Computed values

At the v2-sregTM level, a Cd dopant on a Mg site in tetragonal GaIn9Mg2 (P4/mmm, no. 123) (1 out of 4) shows a density of states within about 0.4 eV of the Fermi energy of 0.424 states/eV per atom.
According to r2SCAN meta-GGA, a neutral missing N atom in tetragonal CaInN (P4/nmm, no. 129) (24-atom simulation cell) has a density of states within about 0.4 eV of the Fermi energy of 0.119 states/eV per atom.
At the DFT (PBEsol) level, the (100) face of tetragonal NbScSi (I4/mmm, no. 139) (3.8 Å thick layer) shows a specific surface energy of 2.06 J/m^2.
At the rVV10 level, an atomically thin sheet of rhombohedral PSc2Te2 (R-3m, no. 166) (2 layers thick) shows a density of states within about 0.2 eV of the Fermi energy of 0.525 states/eV per atom.
According to r2SCAN meta-GGA, Fe substituting for V (site 1 of 2) in V5MoSi2 (P-4m2) (1 in 20) has an a of 4.679 Å, a c-axis lattice parameter of 4.732 Å, a ⟨d_NN⟩ (dopant site, 14-fold coordination) of 2.717 Å and a ΔV/V (per-atom volumes) of -0.990 %.
According to optB88-vdW, NaBC (P63/mmc) has a theoretical widest DOS gap near the Fermi level E_F of 0.972 eV and a theoretical energy separation between the highest filled and lowest empty states of 0.972 eV.
At the HSE06 hybrid DFT level, the (100) face of tetragonal Rh5TiZn2 (I4/mmm, no. 139) (5.9 Å thick layer) (remark: doubtful: it includes the strain energy of another functional's geometry) shows a specific surface energy of 2.27 J/m^2.
According to TASK, an O dopant on a N site (next to 2 Al, 3 In and 1 Sc) in monoclinic AlIn3N6Sc2 (P2/m, no. 10) (1 out of 12) has a theoretical widest DOS gap near the Fermi level E_F of 1.418 eV and a theoretical energy separation between the highest filled and lowest empty states of 0.000 eV.
At the DFT (PBEsol) level, rhombohedral Co2Ga4IrNi (R-3m, no. 166) shows a density of states within about 0.2 eV of the Fermi energy of 0.495 states/eV per atom, a spin polarisation near the Fermi level of -26.02 %, a Hill shear modulus of 62.19 GPa, a VRH-averaged elastic modulus E of 169.0 GPa, a stiffness matrix element C11 of 309.0 GPa and a stiffness matrix element C12 of 150.8 GPa.
According to r2SCAN meta-GGA, orthorhombic BaCuGe3 (Fmm2, no. 42) has a Debye temperature derived from elastic moduli of 298.1 K.
At the r2SCAN meta-GGA level, As substituting for Ge in CoGaGe (Pnma) (25% As) shows a density of states within about 0.4 eV of the Fermi energy of 0.553 states/eV per atom.
According to DD-RSH-CAM, tetragonal Li2Rb2SeTe (P4mm, no. 99) has a theoretical E_gap of 3.87 eV.
According to HSEsol, the (100) face of tetragonal N3Y4 (I4/mmm, no. 139) (12.2 Å thick layer) has an electron work function of 1.98 eV.
At the GW (G0W0@HSE06) level, pyrochlore calcium pyroniobate shows a theoretical widest DOS gap near the Fermi level E_F of 3.607 eV and a theoretical energy separation between the highest filled and lowest empty states of 3.607 eV. Experiment gives Ca2Nb2O7 (phase not stated) a band gap of 4.3 eV (powder).
According to r2SCAN meta-GGA, neutral Te on the S site in orthorhombic Cd3STe3Zn (Amm2, no. 38) (32-atom simulation cell) has a theoretical widest DOS gap near the Fermi level E_F of 0.628 eV and a theoretical energy separation between the highest filled and lowest empty states of 0.628 eV.
At the HSE06 hybrid DFT level, a neutral N interstitial in Ti2MoPd (Fm-3m) (32-atom cell, from the pure elements) (remark: doubtful: it includes the strain energy of another functional's geometry) shows a defect formation enthalpy ΔH_f of -0.43 eV.